DFT results

Calculations on laitakarite (Bi4Se2S) (at 3 GPa) with HSE06+D3(BJ) (remark: without LO-TO splitting) yield a highest Γ-point phonon frequency of 235 cm-1.
Calculations on Sr2CN2I2 (C2/m) with LDA (remark: doubtful: it includes the strain energy of another functional's geometry) yield a heat of formation of -1.48 eV/atom.
Calculations on BaHfP2O8 (#164) with HSE06 yield a heat of formation of -3.09 eV/atom.
Calculations on CsCl-type RuSi with WC yield a density of states N(E) averaged over approximately EF ± 0.4 eV of 0.152 states/eV per atom.
Calculations on Sr2Fe2OSe2F2 (#139) with HSE06 yield a mean atomic volume of 17.6 Å³/atom.
With HSE06, we obtain for CaRhCoP2 (#119) (+3% shear strain between [110] and [001]) (remark: doubtful: the cells may differ in a second way, such as a distortion that only some of them made, so their differences needn't come from the stated change) a density of states N(E) averaged over approximately EF ± 0.2 eV of 0.322 states/eV per atom, a spin polarization P close to the Fermi level of -1.82 %, a largest single-site spin moment (m_max) of 1.669 Bohr magnetons, an elastic strain energy of 0.286 meV per atom and a shear stress τ of 2.083 GPa.
Calculations on C40 TaSi2 (P6422) with HSE06 yield a computed band gap Eg of 0.00 eV. Measurements on it find a band gap of 0 eV (a metal, no gap).
With PBEsol, we obtain for InBiTa2O8 (P-1) (+1.6% biaxial strain in the (001) plane) an elastic strain energy of 4.721 meV per atom and a mean in-plane normal stress in the tension-positive convention of 3.655 GPa.
With LAK, we obtain for Rb2PdOSe (#44) (+3.6% shear strain between [010] and [001]) a computed band gap Eg of 1.38 eV.
With SevenNet-l3i5 (machine-learned potential), we obtain for Mn5SSe3Te (R3m) (on the lattice of Zn5SSe3Te) a lowest optical-branch frequency at the BZ center (negative for an imaginary mode) of 20.18 cm-1.
With r2SCAN, we obtain for In2Al3As2Sb3 (#160) (-4.5% biaxial strain in the (0001) plane) a mean atomic volume of 27.2 Å³/atom.
Calculations on Pt2Al3 (#166) with PBEsol yield a lowest optical-branch frequency at the BZ center (negative for an imaginary mode) of 58.56 cm-1.